Computed values

Within mBEEF, rhombohedral Ba3Sc4O9 [R-3] (remark: doubtful) is found to have a mean electron effective mass of 0.95 m_e.
Within mBEEF, Mg3BeO4 [P63mc] is found to have a mean electron effective mass of 0.44 m_e.
tetragonal Al2SiS [I-42d] was studied in DFT-LDA, where its mean electron effective mass equals 0.32 m_e.
monoclinic Mg2Si2GeO8 [C2] was studied in r2SCAN meta-GGA, where its mean electron effective mass equals 0.44 m_e.
Within r2SCAN+rVV10, orthorhombic K2V2Br5Cl [Amm2] (remark: not the ground state) is found to have a mean electron effective mass of 0.96 m_e.
rhombohedral Sr3NiO4 [R-3c] was studied in r2SCAN meta-GGA, where its mean electron effective mass equals 3.08 m_e.
cubic InB3N4 [P-43m] was studied in r2SCAN meta-GGA, where its mean electron effective mass equals 0.82 m_e.
Within DFT (PBEsol), BeMgCd2Te4 [P-42m] is found to have a mean electron effective mass of 0.13 m_e.
tetragonal SrAuSF [P4/nmm] was studied in r2SCAN+SOC, where its mean electron effective mass equals 0.34 m_e.
rhombohedral Mg3GeN3 [R-3] was studied in DFT (PBEsol), where its mean electron effective mass equals 1.04 m_e.
Within DFT (PBEsol), orthorhombic PbAsO2I [Cmcm] (remark: doubtful: two programs disagree under PBEsol) is found to have a mean electron effective mass of 0.29 m_e.
Within DFT-LDA, CaCdNH [P63mc] is found to have a mean electron effective mass of 0.22 m_e.
trigonal KAgPtF6 [P312] was studied in DFT (PBEsol) (remark: doubtful), where its mean electron effective mass equals 5.11 m_e.
Bi6O8S [R-3] was studied in DFT (PBEsol), where its mean electron effective mass equals 0.40 m_e.
tetragonal AuPN2 [I-42d] was studied in DFT (PBEsol), where its mean electron effective mass equals 0.45 m_e.
Within rMS-RPBEl, Sr2AuAs [R-3m] is found to have a mean electron effective mass of 0.26 m_e.